barium palladium zirconium selenide Ba2PdZrSe5 (Cmc21) | r2SCAN+rVV10 | plasma frequency 1.61 eV | rms Fermi velocity 2.78 ×10⁵ m/s | resistivity times mean free path 54.5 ×10⁻¹⁶ Ω m² | lowest plasma frequency 0.52 eV | highest plasma frequency 2.63 eV | resistivity times mean free path along best axis 20.5 ×10⁻¹⁶ Ω m²
Ca-In-Ga compound CaInGa (C2/m) | DFT-r2SCAN | plasma frequency 3.74 eV | rms Fermi velocity 5.92 ×10⁵ m/s | resistivity times mean free path 22.0 ×10⁻¹⁶ Ω m² | lowest plasma frequency 2.91 eV | highest plasma frequency 4.34 eV | resistivity times mean free path along best axis 16.7 ×10⁻¹⁶ Ω m²